Simulation summary

PBEsol+DMFT predicts that monoclinic HfO7Si2V (space group C2) has a max. long-lived d moment (PM state) of 2.945 Bohr magnetons and a largest equal-time local magnetic moment of any d shell of 3.005 Bohr magnetons.